[r²SCAN+rVV10] Ta(NtBu)(NEt2)3 adsorbed on β-Si3N4(0001) with 6.0 OH and 6.0 NH per nm², coverage 0.67 per nm², reacted: TaC16H40N4 (with H from the surface, unbound) (remark: not checked against measurements; the surface is metastable, as it has a lower form; other products may be lower): energy of reactive adsorption from the gas phase, negative for exothermic adsorption = -1.42 eV
[r²SCAN] amorphous InGaZnO4, Ga atom (neighbours O at 1.80, 1.87, 1.87 and 1.90 Å; nearest metal In at 3.03 Å; 4.41 Å from the defect) at an O vacancy (charge +1; the missing O was bonded to 2 Ga and 1 Zn; nearest metals Ga at 1.1 Å, Zn at 2.1 Å, Ga at 2.8 Å, Ga at 3.0 Å and Ga at 3.2 Å) (remark: not checked against measurements; a learned potential made the glass; this method's Ga and In couplings were 30 to 70% too small in two measured radicals; the isotropic part lacks core polarization; this form is never the stable one in HSE06): A_iso(⁶⁹Ga) = 58.4 MHz, principal hyperfine parameter A_ii(⁶⁹Ga), smallest by absolute value = 55.8 MHz, ⁶⁹Ga hyperfine principal value (intermediate in magnitude) = 56.0 MHz, ⁶⁹Ga HFC tensor principal value of greatest magnitude = 63.5 MHz
[r²SCAN+rVV10//rev-vdW-DF2] the reaction CH3NH* → CH2NH* + H* on Ru(10-11) (remark: the same calculation in rev-vdW-DF2 missed its lab check): activation energy (E_a) relative to the adsorbed reactant state = 0.52 eV
[ωB97M-V without VV10//ωB97X-D3(BJ)] gaseous WF5(OEt), name: ethoxopentafluorotungsten (remark: not checked against measurements): mean static electronic polarizability volume α′ = 11.6 Å^3
[PBEsol ΔSCF on r²SCAN+rVV10 geometries] bare W(110), N atom (in C8H22MoN4; bonded to 2 C and Mo) of reacted Mo(NMe2)4 (split into C8H22MoN4 (on W) and 2 × H (on W)), coverage 0.88 per nm² (remark: not checked against measurements; other products may be lower; a charge-transfer final state, so the main line may lie higher): core-level N 1s binding-energy shift (relative to N bonded to 2 C and Mo in gaseous Mo(NMe2)4, after adding the adsorbate-free surface's work function) = -0.88 eV
[CCSD(T)//ωB97X-D3(BJ)] gas-phase reaction SiHCl3 + CH3OH → SiCl3OCH3 + H2 (remark: the same calculation in ωB97M-V missed its lab check on activation energies): ΔH‡ (298 K, singlet path, vs. separated reactants) = 122.8 kJ/mol
[r²SCAN+rVV10] one Sb adatom on free-standing monolayer 1H-MoS2 with a 21.8° pentagon/heptagon tilt grain boundary (S-S bonded), at the transition state for passing through: ΔE_def(sheet) = 3.23 eV
[HSE06 ΔSCF on r²SCAN geometries] amorphous In-Ga oxide (In:Ga = 1:1), In atom (neighbours O at 2.05, 2.14, 2.16, 2.19, 2.22 and 2.24 Å; nearest metal Ga at 2.91 Å; 3.42 Å from the defect) at an O vacancy (charge +2; the missing O was bonded to 1 In and 2 Ga; nearest metals Ga at 1.8 Å, In at 2.3 Å, Ga at 2.7 Å, Ga at 2.8 Å and In at 3.2 Å) (remark: not checked against measurements; a learned potential made the glass; includes a lasting rearrangement of the glass; without the cell's charged background, about 0.2 eV higher per unit of positive charge): ΔBE(In 3d) relative to the In mean in the defect-free film = -0.67 eV
[r²SCAN+rVV10] porous organosilicate glass (SiCOH) with a CH3:Si ratio of 2:3 (Si27C18O45H54 model), reaction Si-CH3 + H2 → Si-H + CH4 of one molecule with one Si-CH3 bond, at one 1.83 Å bond picked for a low product, with the attacked Si bonded to 3 O and 1 C, and the leaving C to 3 H and 1 Si at angles of 110°, 110° and 111° to the bond (remark: the glass is a bond-switching model; other bonds change too): ZPE of the transition state minus that of the free gas and the empty glass = 0.14 eV
[ωB97M-V/SMD//B3LYP-D4] third intermediate in the aqueous cleavage of the Si-N bond of Si(NH2)2F-NHSiH3 (a cluster model of silicon nitride) by HF with H3PO4, 3 further explicit waters, etchant at 1 mol/L, its parts already together, associative path; at this point: adduct: Wiberg bond order between the central Si and the leaving N = 0.64, IAO atomic charge at the Si centre = 1.85 e, IAO atomic charge on the departing N atom = -1.17 e, WBI(Si–O, new bond) = 0.43
[ωB97M-V//ωB97X-D3(BJ)] F atom loss from gas-phase GaF3⁻ to give GaF2⁻ (remark: not checked against measurements): E_diss at 0 K = 4.00 eV
[rev-vdW-DF2] (10-10) face of GaN whose topmost Ga atoms each carry one OH and whose topmost N atoms each carry one H, band of the Ga-O stretch of OH bonded to Ga (mixed with the antisymmetric Ga-N stretch of NH bonded to three Ga; skeletal bend at NH bonded to three Ga; 6 modes per cell), 1.0 nm² cell (remark: not checked against measurements): IR intensity per cell from the dynamic dipole normal to the surface = 110 km/mol